MACE-MPA-0 (machine-learned potential) run on ordered Ge0.0625Si0.9375 [Cm], neutral Va_{Si} (site 12 of 15), 48-atom supercell, Si-rich conditions finished: energy of formation = 2.2 eV
vdW-DF-C09 run on Sc3YGaN5 [Cmcm] (remark: doubtful: it includes the strain energy of another functional's geometry) finished: formation energy = -1.9 eV atom⁻¹
r2SCAN+SOC run on ordered Ta0.5Nb0.5P [Pc] (remark: doubtful: it includes the strain energy of another functional's geometry) finished: formation energy = -1.1 eV atom⁻¹
PBEsol+D3 run on B2 MgAg, (110) surface plane, 13.9-Å-thick slab finished: vacuum work function = 4.1 eV
PBE+D3(BJ) run on PtSTe [P63mc], nanosheet, 3-layer stack finished: cleaving energy = 1.0 J m⁻²
DFT-r2SCAN run on HfZrTiN3 [C2], S substituting for N (site 3 of 3), 1 in 15 finished: substitution energy = 2.3 eV
r2SCAN+rVV10 run on Ru (ruthenium metal) [Fm-3m], (111) surface plane, 19.6-Å-thick slab finished: γ_surf = 3.0 J m⁻²
PBE+U run on MgCoO2 [Pmn21], (100) surface plane, 6.6-Å-thick slab (remark: not the ground state) finished: calculated energy band gap = 1.5 eV